At the DFT (LDA) level, neutral antisite vanadium on the tungsten sublattice (site 2 of 2) in NbS8VW2 (space group Pmm2) (24-atom supercell, referenced to the pure elements) (remark: doubtful: it includes the strain energy of another functional's geometry) shows an energy of formation of 0.01 eV. At the DFT-PBEsol level, the (11-20) surface of CHfNZr (space group R3m) (film 8.1 angstroms in thickness) shows an average nearest-neighbor distance ⟨dNN⟩ of 2.182 angstrom, a z_max − z_min of the slab's atomic positions of 6.455 angstrom and a shortest nearest-neighbor distance of 2.112 angstrom. According to r2SCAN+rVV10, O4SiSn (space group Immm) has a me* of 0.31 m0. According to r2SCAN+rVV10, the (001) surface of Bi2Ca (space group Cmcm) (film 4.5 angstroms in thickness) (remark: doubtful: it includes the strain energy of another functional's geometry) has a specific surface energy of 0.60 J m-2. At the GLLB-SC level, GeBiSbTe4 (space group R3m) shows a hole eff. mass (directional harmonic avg.) of 0.746 m0. At the PBEsol+D3(BJ) level, the V_Si[0] defect (4-fold site) in N4OSSi4 (space group Cm) (30-site supercell) shows a largest local spin magnetic moment μ_spin of 0.337 μB. At the DFT-r2SCAN level, a (010) film of IrPt (about 8 Å thick, with Co for the outermost Ir) shows a DOS within ~0.2 eV of EF of 1.026 states/eV per atom, a degree of spin polarisation around EF of 3.11 % and a largest local spin magnetic moment μ_spin of 2.191 μB. According to revPBE+D3(BJ), the (11-20) surface of aluminum trihydride (space group R-3c) (film 4.5 angstroms in thickness) has an E_vac − E_CBM of 3.41 eV.